DFT results

compound, symmetry, theory, magnetic moment [μB per atom]
tetragonal Tc2RhSi2, I4/mmm, DFT-r2SCAN, 0.00